Calculated properties

Compound; Space group; Theory; Remark; Result
La₂ZrN₂S₂; P6̄m2; PBE; without LO-TO splitting; highest-frequency Γ mode without LO–TO splitting 454 cm-1
FePt₃Ni₂; Pmmm; EAM (force field); -; volume per atom 12.7 Å3/atom